* monoclinic titanium diphosphate (TiP2O7) (space group P21/c): DFT (r2SCAN) electron mass (at 6° from a) 2.9 m_e, electron mass (at 6° from the normal to the ab plane) 5.2 m_e, electron mass (along b) 6.3 m_e
* triclinic WTiSr2O6 (space group P-1): r2SCAN+U energy of formation -3.03 eV/atom
* monoclinic RhCoYb2O6 (space group C2/m): hybrid DFT (HSE06) calculated band gap 2.47 eV
* tetragonal AuPt2Sc (space group P4/mmm): DFT (r2SCAN) energy of formation -0.98 eV/atom
* tetragonal LaSrNa2F8 (space group I-4m2): DFT (r2SCAN) volume 15.1 Å³/atom
* monoclinic YTb2Na3Te6 (space group C2/m): r2SCAN+rVV10 hole mass (along b) 0.38 m_e, hole mass (along a) 0.38 m_e, hole mass (normal to the ab plane) 2.3 m_e
* orthorhombic SnIn2Co (space group Cmcm): DFT (r2SCAN) quadrupole coupling size (In) 289 MHz, highest NQR line (In) 44.8 MHz, field gradient Vzz (Sn) 29.5 ×10²¹ V/m², field gradient's asymmetry (Sn) 0.95
* monoclinic WTaCa2O6 (space group P21/c): r2SCAN+U mean Bader basin volume (Ca) 11.5 Å³, mean Bader basin volume (Ta) 8.9 Å³, mean Bader basin volume (W) 12.9 Å³, mean Bader basin volume (O) 13.0 Å³
* tetragonal Au2Hf2Mg (space group P4/mbm): DFT (r2SCAN) width of hyperbolic range 0.00 eV, mean interband ε2 from 800 to 2500 nm 37
* tetragonal Al2Ir3Mn (space group P4/mmm): DFT (r2SCAN) log moment slope with log volume 0.38, hydrostatic bulk modulus 236 GPa
* rhombohedral Zn9Ti2Hf (space group R-3m): DFT (r2SCAN) states at Fermi level with spin-orbit coupling 0.38 per eV per atom, cohesive energy with spin-orbit coupling 2.59 eV/atom
* triclinic Mg7H4P6O24 (space group P-1): DFT (r2SCAN) mean Bader charge (Mg) 1.78 e, mean Bader charge (H) 0.66 e, mean Bader charge (P) 3.89 e, mean Bader charge (O) -1.60 e